formula  symmetry  case  theory  result  lab value
CrMoCN  P-3m1  -  DFT (r2SCAN)  density of states within about 0.4 eV of the Fermi energy 0.399 states/eV per atom  -
aluminum monosulfide  I4/mmm  -  WC  calculated energy band gap 0.55 eV  -
V-Ru-Ni-Pt compound VRuNiPt  Pmmm  -  DFT (r2SCAN)  atomic volume 13.0 Å3/atom  -
fergusonite lutetium niobate  C2/c  -  DFT (r2SCAN)  formation enthalpy -3.43 eV/atom  -
samarium scandium arsenide SmScAs₂  R3̄m  -  DFT-PBEsol  formation enthalpy -1.32 eV/atom  -
CsRbCaMgSb₂  Pm  periodic 2/2 multilayer  DFT-PBEsol  atomic volume 37.4 Å3/atom  -
YSeS  Pmmm  periodic 1/1 multilayer  DFT-PBEsol  atomic volume 23.1 Å3/atom  -
Ta2Si  I4/mcm  -  HSE03  calculated energy band gap 0.00 eV  band gap 0 eV (metallic, no gap)